- Pt6Cu5As in Immm, neutral Pt vacancy (next to 1 As, 7 Cu and 4 Pt), 36-atom cell, from the pure elements: BEEF-vdW (remark: doubtful: it includes the strain energy of another functional's geometry) formation energy 0.94 eV
- CrTiHfN3 in P3m1, neutral Va(Cr) center, 24 atoms per supercell, pure elements as reference: vdW-DF2 (remark: not the ground state; doubtful: it includes the strain energy of another functional's geometry) formation energy -0.04 eV
- InGa2AlAs4 in I-4, neutral Ga-on-Al antisite, 32-atom cell, from the pure elements: optB88-vdW (remark: doubtful: it includes the strain energy of another functional's geometry) formation energy 0.50 eV
- W2S3Se in Imm2, neutral O interstitial, 24-atom cell, from the pure elements: rMS-RPBEl (remark: doubtful: it includes the strain energy of another functional's geometry) formation energy 0.36 eV